[r2SCANh] Ba4As2Te [I-42d, No. 122]: volume = 37.4 Å³/atom
[PBEsol] Pt3Ag2P [P4332, No. 212]: bulk modulus = 197 GPa
[HSE06] Cs2Zn2BeTe4 [Ibam]: theoretical band gap = 2.77 eV
[r²SCAN] LiZnN [F-43m], neutral N vacancy, N-rich: defect formation energy = 2.46 eV
[r2SCAN, against HSE06's band edges] Ag2ZrSiO5 [Pnma, No. 62], N_O center: defect's donor level, below the conduction-band bottom = 1.88 eV, defect's acceptor level, above the valence-band top = 1.66 eV, defect's deepest level, from the nearer band edge = 1.24 eV, peak of the defect's emission = 1.04 eV, defect's classical barrier to capture = 0.43 eV
[r²SCAN] Si5O4Se6 [C2221, No. 20]: bulk modulus = 8 GPa
[HSE06] ZnAlSbTe [Pmn21, No. 31]: theoretical band gap = 2.18 eV
[r²SCAN] Ca10V6O25 [P1, No. 1]: shear modulus = 27 GPa, Young's modulus = 72 GPa
[r²SCAN] Mg4GeS2 [Fd-3m, No. 227], neutral V_S center: change of the net moment by a vacancy = 0.00 μB
[r²SCAN] Ba9Pd6N2(0001) surface [R-3, No. 148]: surface energy = 0.42 J/m2
[r2SCAN+U+rVV10] Cu3ScO6 [C2/m, No. 12]: energy of formation = -1.24 eV/atom
[r²SCAN] SrCuGa(211) surface [P213, No. 198]: surface energy = 0.90 J/m2